DFT results

We ran PBEsol on rocksalt germanium monotelluride and found that its lattice constant a is 5.887 Å, its density is 6.519 g/cm³, its mean distance to the nearest neighbour is 2.943 Å and its mean distance from Te to its 6 nearest neighbours is 2.943 Å. Experiment gives it a = 5.996 Å (rock salt) and a density of 5.97 g/cm³ (NaCl type, solid at the melting point).